Ir<sub>5</sub>Rh<sub>3</sub> (Cmmm, #65), neutral rhodium-site vacancy (next to 8 Ir and 4 Rh), supercell of 32 atoms; HSE06; electronic density of states near the Fermi level (within about 0.4 eV) 0.796 states/eV per atom
Ca<sub>2</sub>AgGa<sub>3</sub>Al<sub>4</sub> (P-4m2, #115), neutral silver antisite on the calcium site, supercell of 30 atoms; HSE06; electronic density of states near the Fermi level (within about 0.4 eV) 0.226 states/eV per atom
Y<sub>3</sub>ZrAs<sub>4</sub> (Cmmm, #65), zinc-on-arsenic substitution (next to 4 Y and 2 Zr), 1 in every 16 substituted; r²SCAN+D3(BJ)+SOC (remark: doubtful: the average over energy may be far from the value at the Fermi level itself, and can even change the other way); electronic density of states near the Fermi level (within about 0.4 eV) 0.260 states/eV per atom
TiRh<sub>5</sub> (Cmmm, #65), zirconium-on-titanium substitution, 1 in every 6 substituted; HISS; electronic density of states near the Fermi level (within about 0.4 eV) 0.607 states/eV per atom
CaCo<sub>6</sub>As<sub>4</sub> (P-6m2, #187), iron-on-cobalt substitution (11-fold site), 1 in every 18 substituted; r2SCAN; electronic density of states near the Fermi level (within about 0.4 eV) 0.518 states/eV per atom; near-E<sub>F</sub> spin polarization -6.37 %; total spin moment m<sub>s</sub> of the cell 17.94 Bohr magnetons; maximum site-projected spin moment 2.643 Bohr magnetons
Zr5Si2As (Fmmm); r2SCAN; electronic density of states near the Fermi level (within about 0.4 eV) 0.775 states/eV per atom
Hf<sub>2</sub>ZrNbS<sub>8</sub> (P-3m1, #164), antimony-on-sulfur substitution (site 1 of 4), 1 in every 24 substituted; r²SCAN+D3(BJ); electronic density of states near the Fermi level (within about 0.4 eV) 0.290 states/eV per atom
In<sub>5</sub>P<sub>4</sub>As (C2/m, #12), neutral indium-site vacancy (site 1 of 3), supercell of 30 atoms; PBEsol; electronic density of states near the Fermi level (within about 0.4 eV) 0.532 states/eV per atom
TaS<sub>2</sub> (R-3m, #166), fluorine-on-sulfur substitution (site 1 of 2), 1 in every 16 substituted; r²SCAN+D3(BJ); electronic density of states near the Fermi level (within about 0.4 eV) 0.451 states/eV per atom
Sc<sub>4</sub>Pt<sub>2</sub>AgCu (R-3m, #166), neutral copper-site vacancy, supercell of 32 atoms; PBEsol; electronic density of states near the Fermi level (within about 0.4 eV) 0.735 states/eV per atom
SrPdMnGe<sub>2</sub> (I-4m2, #119), neutral manganese antisite on the palladium site, supercell of 25 atoms; MS2; electronic density of states near the Fermi level (within about 0.4 eV) 0.451 states/eV per atom; maximum site-projected spin moment 3.754 Bohr magnetons
LaPtSn<sub>2</sub> (P2<sub>1</sub>/m, #11); vdW-DF-cx; electronic density of states near the Fermi level (within about 0.4 eV) 0.385 states/eV per atom
Ti<sub>2</sub>RuRh (Fm-3m, #225), neutral hydrogen in an interstitial position, supercell of 32 atoms; HSE06; electronic density of states near the Fermi level (within about 0.4 eV) 0.583 states/eV per atom
Hf<sub>5</sub>AgSn<sub>3</sub> (P6<sub>3</sub>/mcm, #193), yttrium-on-hafnium substitution (7-fold site), 1 in every 20 substituted; r2SCAN; electronic density of states near the Fermi level (within about 0.4 eV) 0.639 states/eV per atom
Si5C (P-3m1), B substituting for C, 1 in 6; revTPSS; electronic density of states near the Fermi level (within about 0.4 eV) 0.099 states/eV per atom
Zr<sub>5</sub>CdPb<sub>3</sub> (P6<sub>3</sub>/mcm, #193), neutral cadmium antisite on the lead site, supercell of 36 atoms; PBEsol; electronic density of states near the Fermi level (within about 0.4 eV) 0.826 states/eV per atom
Co<sub>2</sub>PdNi<sub>5</sub> (R3m, #160), platinum-on-nickel substitution (site 2 of 5), Pt doping level: 20%; r2SCAN; electronic density of states near the Fermi level (within about 0.4 eV) 1.063 states/eV per atom; near-E<sub>F</sub> spin polarization -71.97 %; total spin moment m<sub>s</sub> of the cell 7.399 Bohr magnetons; maximum site-projected spin moment 2.028 Bohr magnetons
TiCr<sub>6</sub>P<sub>4</sub> (P-6m2, #187); HSE12s; electronic density of states near the Fermi level (within about 0.4 eV) 0.484 states/eV per atom
Ba<sub>2</sub>AgZn<sub>4</sub>Al<sub>3</sub> (P-4m2, #115), lithium-on-silver substitution, 1 in every 4 substituted; r²SCAN+rVV10; electronic density of states near the Fermi level (within about 0.4 eV) 0.470 states/eV per atom
L12 Pt<sub>3</sub>Sn, lutetium-on-tin substitution, 1 in every 8 substituted; PBEsol; electronic density of states near the Fermi level (within about 0.4 eV) 0.371 states/eV per atom
HfTaPd<sub>6</sub> (P6<sub>3</sub>/mmc, #194), neutral palladium antisite on the hafnium site, supercell of 32 atoms; PBEsol; electronic density of states near the Fermi level (within about 0.4 eV) 0.393 states/eV per atom
YAu5 (F-43m), Ni substituting for Au (6-fold site), 5% Ni; r2SCAN; electronic density of states near the Fermi level (within about 0.4 eV) 0.467 states/eV per atom
VW7 (P4/mmm); r²SCAN+SOC; electronic density of states near the Fermi level (within about 0.4 eV) 0.368 states/eV per atom
Co<sub>4</sub>Pt<sub>3</sub>Pd (P4/mmm, #123), iridium-on-platinum substitution (site 1 of 2), Ir doping level: 8.33%; r2SCAN; electronic density of states near the Fermi level (within about 0.4 eV) 0.878 states/eV per atom; near-E<sub>F</sub> spin polarization -63.78 %; total spin moment m<sub>s</sub> of the cell 38.81 Bohr magnetons; maximum site-projected spin moment 2.117 Bohr magnetons
Co<sub>2</sub>Ge (Pnma, #62); r2SCAN; electronic density of states near the Fermi level (within about 0.4 eV) 0.767 states/eV per atom; near-E<sub>F</sub> spin polarization -44.20 %; maximum site-projected spin moment 1.199 Bohr magnetons
Ru3CoNi2Al6 (Amm2); PBEsol (remark: doubtful); electronic density of states near the Fermi level (within about 0.4 eV) 0.467 states/eV per atom
InAuCuBi (P3m1, #156); LDA; electronic density of states near the Fermi level (within about 0.4 eV) 0.378 states/eV per atom
Sr2NbO4 (I4/mmm), Zr substituting for Nb, 1 in 5; HSE06; electronic density of states near the Fermi level (within about 0.4 eV) 0.255 states/eV per atom
Ta<sub>3</sub>Ru (P4/mmm, #123), gold-on-ruthenium substitution, 1 in every 8 substituted; HSE06; electronic density of states near the Fermi level (within about 0.4 eV) 0.408 states/eV per atom
Ti<sub>2</sub>NbB<sub>4</sub> (Immm, #71); HISS; electronic density of states near the Fermi level (within about 0.4 eV) 0.204 states/eV per atom
KTiF<sub>2</sub>Cl<sub>2</sub> (P4/mmm, #123), barium-on-potassium substitution, 1 in every 4 substituted; HSE06; electronic density of states near the Fermi level (within about 0.4 eV) 0.138 states/eV per atom; near-E<sub>F</sub> spin polarization 100 %; total spin moment m<sub>s</sub> of the cell 5 Bohr magnetons; maximum site-projected spin moment 0.955 Bohr magnetons
IrCuIn<sub>4</sub> (P4/mmm, #123), neutral iridium-site vacancy, supercell of 24 atoms; r2SCAN; electronic density of states near the Fermi level (within about 0.4 eV) 0.424 states/eV per atom